RhSn₂ (space group I4/mcm), Cr atom occupying a Rh lattice site (Cr_Rh), 1 out of 8
functional: HSE06
density of electronic states g(E) within roughly 0.4 eV on either side of the Fermi level: 0.316 states/eV per atom
electron spin polarization in an energy window around E_F: -8.82 %
largest on-site spin moment: 3.648 μ_B

Ba₂PtNi (112̄0) (space group R3m), 6.5 Å thick film
functional: LDA
density of electronic states g(E) within roughly 0.2 eV on either side of the Fermi level: 0.903 states/eV per atom

RhCo4 (space group P-6m2), Fe substituting for Co (site 1 of 5), 12.5% Fe
functional: r2SCAN-L
density of electronic states g(E) within roughly 0.4 eV on either side of the Fermi level: 1.052 states/eV per atom
electron spin polarization in an energy window around E_F: -46.68 %
total spin moment per cell: 15.62 μ_B
largest on-site spin moment: 2.610 μ_B

MnPtCu2 (space group I4/mmm), (100) surface, 3.7 Å film
functional: PBEsol
workfunction: 4.50 eV

Ag2Cu7 (space group P-31m)
functional: PET-OMat-S (machine-learned potential)
K_0: 125 GPa

SrGa₂O₄ (space group I4̄2d), neutral Sr vacancy (V_Sr), vs. pure elements, 28 atoms/cell
functional: PBEsol
formation energy: 9.01 eV

Cu₃Au₅In (space group Imm2)
functional: SOGGA
density of electronic states g(E) within roughly 0.4 eV on either side of the Fermi level: 0.314 states/eV per atom
Cu₈In–Au₈In mixing energy (I4/mmm endmembers as reference): -24.38 meV/atom

BaCdOS (space group P63mc), (11-20) surface, 4.2 Å film
functional: r2SCAN+D3(BJ)
calculated energy band gap: 2.84 eV

CoPSe (space group Pbca)
functional: PBEsol
Hill-averaged shear modulus G_H: 113.5 GPa
VRH Young's modulus: 273.5 GPa
ν_VRH: 0.205
longitudinal wave velocity of the polycrystalline aggregate: 6.825 km s⁻¹
polycrystalline shear wave velocity: 4.159 km s⁻¹
Θ_D (elastic): 564.2 K

YZr3Al8 (space group R3m)
functional: HSE06
density of electronic states g(E) within roughly 0.4 eV on either side of the Fermi level: 0.299 states/eV per atom

Ca4PdAg (space group P4/mmm), neutral Ag-on-Pd antisite, 24-atom cell
functional: LDA
density of electronic states g(E) within roughly 0.4 eV on either side of the Fermi level: 0.613 states/eV per atom

MnCo4Ni4 (space group I4/mmm), (100) surface, 14.8 Å film
functional: HSE12
density of electronic states g(E) within roughly 0.2 eV on either side of the Fermi level: 0.147 states/eV per atom
electron spin polarization in an energy window around E_F: 46.47 %
largest on-site spin moment: 3.970 μ_B